Compound & Case & Theory & Remark & Harmonic wavenumber [cm-1] & Harmonic wavenumber with D in place of H [cm-1] \\
\hline
α-cristobalite SiO$_{2}$(101) with a single-silanol density of 4.9 nm⁻² & band of the rock of CH3 bonded to N (mixed with the antisymmetric deformation of CH3 bonded to N; Si-N stretch of N bonded to two C and Si; the highest in wavenumber of 4 such; one mode per cell) at the reacting site after the step O-SiMe3* + SiH(NMe2)3 → O-SiH(NMe2)2* + SiMe3(NMe2) (earlier: SiMe3(NMe2) binds at O-H and loses NMe2 as HNMe2), 1.6 nm² surface cell & r²SCAN+rVV10 & such values missed their lab check in r2SCAN+rVV10; the product may have lower forms & 1329 & 1259 \\